Relaxed structures from a DFT study of HCl adsorbed on Si-terminated CoSi2(111) precovered with 9.0 Cl per nm²

They can include metastable forms and reference structures, such as a clean host or a free molecule. Learned potentials proposed many of the starting structures, and made any amorphous part.

A slab (Cl11Co36HSi72), relaxed in rev-vdW-DF2 with the first 54 atoms held:
120
Lattice="11.3475 0 0 -5.6737 9.8272 0 0 0 30" pbc="T T F"
Si 0 2.184 6
Si 3.783 2.184 6
Si 7.565 2.184 6
Si -1.891 5.46 6
Si 1.891 5.46 6
Si 5.674 5.46 6
Si -3.782 8.735 6
Si 0 8.735 6
Si 3.783 8.735 6
Co 1.891 1.092 6.772
Co 5.674 1.092 6.772
Co 9.456 1.092 6.772
Co 0 4.368 6.772
Co 3.783 4.368 6.772
Co 7.565 4.368 6.772
Co -1.891 7.643 6.772
Co 1.891 7.643 6.772
Co 5.674 7.643 6.772
Si 0 0 7.544
Si 3.783 0 7.544
Si 7.565 0 7.544
Si -1.891 3.276 7.544
Si 1.891 3.276 7.544
Si 5.674 3.276 7.544
Si -3.783 6.552 7.544
Si 0 6.552 7.544
Si 3.783 6.552 7.544
Si 1.891 1.092 9.088
Si 5.674 1.092 9.088
Si 9.456 1.092 9.088
Si 0 4.368 9.088
Si 3.783 4.368 9.088
Si 7.565 4.368 9.088
Si -1.891 7.643 9.088
Si 1.891 7.643 9.088
Si 5.674 7.643 9.088
Co 0 0 9.861
Co 3.783 0 9.861
Co 7.565 0 9.861
Co -1.891 3.276 9.861
Co 1.891 3.276 9.861
Co 5.674 3.276 9.861
Co -3.783 6.552 9.861
Co 0 6.552 9.861
Co 3.783 6.552 9.861
Si 0 2.184 10.633
Si 3.783 2.184 10.633
Si 7.565 2.184 10.633
Si -1.891 5.46 10.633
Si 1.891 5.46 10.633
Si 5.674 5.46 10.633
Si -3.782 8.735 10.633
Si 0 8.735 10.633
Si 3.783 8.735 10.633
Si -1.885 3.265 12.133
Si 1.874 3.26 12.145
Si 5.668 3.266 12.129
Si 3.78 6.536 12.142
Si 7.576 6.525 12.139
Si -1.9 9.795 12.137
Si 1.888 9.801 12.134
Si 5.675 9.799 12.141
Si -0.008 6.524 12.152
Co -0.019 2.164 13.026
Co 3.755 2.159 12.997
Co 7.55 2.167 12.997
Co 1.871 5.443 13.014
Co 5.659 5.436 13.011
Co -3.789 8.692 13.03
Co -0.018 8.711 13.015
Co 3.758 8.702 13.019
Co -1.888 5.43 13.053
Si 1.88 1.061 13.526
Si 5.663 1.098 13.507
Si 9.45 1.067 13.507
Si 3.773 4.359 13.529
Si 7.56 4.36 13.528
Si 5.668 7.627 13.548
Si 0.016 4.346 13.622
Si -1.882 7.624 13.588
Si 1.886 7.625 13.578
Si 4.521 2.589 15.235
Si 8.301 2.581 15.23
Si 0.735 9.214 15.172
Si 0.739 2.552 15.3
Si -1.13 5.879 15.309
Si 2.588 5.869 15.28
Si 6.402 5.852 15.303
Si -3.028 9.098 15.316
Si 4.479 9.091 15.313
Co 2.652 1.47 15.565
Co 6.424 1.532 15.597
Co 10.206 1.466 15.561
Co 4.505 4.787 15.597
Co 8.323 4.779 15.591
Co 6.415 8.042 15.622
Co -1.07 8.077 15.702
Co 2.553 8.07 15.719
Co 0.743 4.688 15.792
Si 0.75 0.396 16.601
Si 4.534 0.46 16.613
Si 8.313 0.47 16.62
Si -1.248 3.589 16.606
Si 2.727 3.587 16.608
Si 6.428 3.695 16.61
Si -3.024 6.949 16.637
Si 4.504 6.942 16.639
Si 0.755 7.642 17.184
Cl 0.754 5.614 17.861
Cl 4.274 0.611 18.649
Cl 0.726 0.392 18.661
Cl 8.557 0.629 18.665
Cl -1.356 3.523 18.669
Cl 2.805 3.5 18.671
Cl 6.393 3.722 18.675
Cl -3.031 6.919 18.7
Cl 4.463 6.921 18.704
Cl 0.75 8.245 19.174
H 6.599 1.397 20.399
Cl 6.392 1.44 21.677

A slab (Cl11Co36HSi72), relaxed in rev-vdW-DF2 with the first 54 atoms held:
120
Lattice="11.3475 0 0 -5.6737 9.8272 0 0 0 30" pbc="T T F"
Si 0 2.184 6
Si 3.783 2.184 6
Si 7.565 2.184 6
Si -1.891 5.46 6
Si 1.891 5.46 6
Si 5.674 5.46 6
Si -3.782 8.735 6
Si 0 8.735 6
Si 3.783 8.735 6
Co 1.891 1.092 6.772
Co 5.674 1.092 6.772
Co 9.456 1.092 6.772
Co 0 4.368 6.772
Co 3.783 4.368 6.772
Co 7.565 4.368 6.772
Co -1.891 7.643 6.772
Co 1.891 7.643 6.772
Co 5.674 7.643 6.772
Si 0 0 7.544
Si 3.783 0 7.544
Si 7.565 0 7.544
Si -1.891 3.276 7.544
Si 1.891 3.276 7.544
Si 5.674 3.276 7.544
Si -3.783 6.552 7.544
Si 0 6.552 7.544
Si 3.783 6.552 7.544
Si 1.891 1.092 9.088
Si 5.674 1.092 9.088
Si 9.456 1.092 9.088
Si 0 4.368 9.088
Si 3.783 4.368 9.088
Si 7.565 4.368 9.088
Si -1.891 7.643 9.088
Si 1.891 7.643 9.088
Si 5.674 7.643 9.088
Co 0 0 9.861
Co 3.783 0 9.861
Co 7.565 0 9.861
Co -1.891 3.276 9.861
Co 1.891 3.276 9.861
Co 5.674 3.276 9.861
Co -3.783 6.552 9.861
Co 0 6.552 9.861
Co 3.783 6.552 9.861
Si 0 2.184 10.633
Si 3.783 2.184 10.633
Si 7.565 2.184 10.633
Si -1.891 5.46 10.633
Si 1.891 5.46 10.633
Si 5.674 5.46 10.633
Si -3.782 8.735 10.633
Si 0 8.735 10.633
Si 3.783 8.735 10.633
Si -1.885 3.265 12.133
Si 1.874 3.26 12.144
Si 5.667 3.266 12.129
Si 3.779 6.535 12.142
Si 7.576 6.525 12.139
Si -1.9 9.795 12.137
Si 1.888 9.801 12.134
Si 5.675 9.799 12.141
Si -0.008 6.524 12.152
Co -0.018 2.164 13.026
Co 3.755 2.159 12.996
Co 7.55 2.166 12.996
Co 1.871 5.443 13.016
Co 5.659 5.436 13.013
Co -3.789 8.692 13.03
Co -0.018 8.71 13.014
Co 3.758 8.702 13.019
Co -1.889 5.431 13.053
Si 1.88 1.06 13.526
Si 5.663 1.098 13.505
Si 9.45 1.067 13.507
Si 3.774 4.359 13.531
Si 7.56 4.359 13.528
Si 5.667 7.627 13.548
Si 0.015 4.346 13.62
Si -1.882 7.624 13.589
Si 1.886 7.626 13.578
Si 4.521 2.589 15.235
Si 8.301 2.58 15.23
Si 0.734 9.214 15.174
Si 0.739 2.552 15.299
Si -1.13 5.88 15.309
Si 2.589 5.871 15.28
Si 6.403 5.851 15.303
Si -3.028 9.098 15.317
Si 4.479 9.091 15.312
Co 2.653 1.469 15.565
Co 6.424 1.533 15.592
Co 10.207 1.466 15.561
Co 4.506 4.788 15.603
Co 8.324 4.778 15.591
Co 6.415 8.041 15.621
Co -1.071 8.078 15.704
Co 2.553 8.072 15.719
Co 0.744 4.69 15.788
Si 0.75 0.396 16.601
Si 4.535 0.462 16.617
Si 8.314 0.473 16.626
Si -1.246 3.589 16.605
Si 2.725 3.586 16.603
Si 6.428 3.693 16.61
Si -3.025 6.948 16.637
Si 4.503 6.942 16.633
Si 0.755 7.645 17.187
Cl 0.759 5.615 17.857
Cl 0.724 0.39 18.661
Cl 4.288 0.619 18.651
Cl 8.53 0.644 18.663
Cl -1.345 3.522 18.668
Cl 2.785 3.487 18.669
Cl 6.409 3.691 18.676
Cl -3.041 6.914 18.701
Cl 4.459 6.955 18.707
Cl 0.751 8.241 19.177
H 4.622 4.934 20.502
Cl 4.489 4.692 21.767

A slab (Cl11Co36HSi72), relaxed in rev-vdW-DF2 with the first 54 atoms held:
120
Lattice="11.3475 0 0 -5.6737 9.8272 0 0 0 30" pbc="T T F"
Si 0 2.184 6
Si 3.783 2.184 6
Si 7.565 2.184 6
Si -1.891 5.46 6
Si 1.891 5.46 6
Si 5.674 5.46 6
Si -3.782 8.735 6
Si 0 8.735 6
Si 3.783 8.735 6
Co 1.891 1.092 6.772
Co 5.674 1.092 6.772
Co 9.456 1.092 6.772
Co 0 4.368 6.772
Co 3.783 4.368 6.772
Co 7.565 4.368 6.772
Co -1.891 7.643 6.772
Co 1.891 7.643 6.772
Co 5.674 7.643 6.772
Si 0 0 7.544
Si 3.783 0 7.544
Si 7.565 0 7.544
Si -1.891 3.276 7.544
Si 1.891 3.276 7.544
Si 5.674 3.276 7.544
Si -3.783 6.552 7.544
Si 0 6.552 7.544
Si 3.783 6.552 7.544
Si 1.891 1.092 9.088
Si 5.674 1.092 9.088
Si 9.456 1.092 9.088
Si 0 4.368 9.088
Si 3.783 4.368 9.088
Si 7.565 4.368 9.088
Si -1.891 7.643 9.088
Si 1.891 7.643 9.088
Si 5.674 7.643 9.088
Co 0 0 9.861
Co 3.783 0 9.861
Co 7.565 0 9.861
Co -1.891 3.276 9.861
Co 1.891 3.276 9.861
Co 5.674 3.276 9.861
Co -3.783 6.552 9.861
Co 0 6.552 9.861
Co 3.783 6.552 9.861
Si 0 2.184 10.633
Si 3.783 2.184 10.633
Si 7.565 2.184 10.633
Si -1.891 5.46 10.633
Si 1.891 5.46 10.633
Si 5.674 5.46 10.633
Si -3.782 8.735 10.633
Si 0 8.735 10.633
Si 3.783 8.735 10.633
Si -1.885 3.265 12.133
Si 1.874 3.26 12.144
Si 5.667 3.265 12.129
Si 3.779 6.536 12.142
Si 7.575 6.525 12.139
Si -1.9 9.795 12.137
Si 1.888 9.801 12.134
Si 5.675 9.799 12.141
Si -0.008 6.524 12.151
Co -0.019 2.164 13.025
Co 3.755 2.158 12.997
Co 7.549 2.166 12.996
Co 1.871 5.443 13.015
Co 5.659 5.436 13.012
Co -3.789 8.692 13.03
Co -0.018 8.711 13.015
Co 3.758 8.702 13.02
Co -1.889 5.43 13.053
Si 1.879 1.061 13.525
Si 5.663 1.098 13.507
Si 9.449 1.067 13.507
Si 3.773 4.359 13.529
Si 7.56 4.359 13.528
Si 0.015 4.346 13.62
Si -1.882 7.624 13.587
Si 1.886 7.626 13.578
Si 5.668 7.627 13.55
Si 4.521 2.589 15.236
Si 8.299 2.58 15.231
Si 0.735 9.215 15.174
Si 0.738 2.552 15.298
Si -1.13 5.879 15.308
Si 2.589 5.87 15.28
Si 6.402 5.851 15.303
Si -3.028 9.099 15.316
Si 4.479 9.092 15.313
Co 2.652 1.47 15.564
Co 6.423 1.532 15.596
Co 10.206 1.467 15.56
Co 4.505 4.787 15.598
Co 8.324 4.778 15.591
Co 6.415 8.041 15.626
Co -1.071 8.078 15.7
Co 2.553 8.071 15.719
Co 0.744 4.689 15.789
Si 0.75 0.396 16.596
Si 4.533 0.46 16.617
Si 8.315 0.472 16.628
Si -1.247 3.588 16.605
Si 2.726 3.586 16.606
Si 6.428 3.694 16.616
Si -3.024 6.948 16.631
Si 4.504 6.943 16.634
Si 0.755 7.644 17.185
Cl 0.754 5.615 17.858
Cl 0.722 0.413 18.661
Cl 4.272 0.608 18.651
Cl 8.538 0.637 18.665
Cl -1.35 3.521 18.667
Cl 2.8 3.499 18.669
Cl 6.394 3.711 18.677
Cl -3.012 6.909 18.701
Cl 4.443 6.91 18.705
Cl 0.749 8.245 19.173
H 6.368 8.007 20.458
Cl 6.407 8.08 21.75
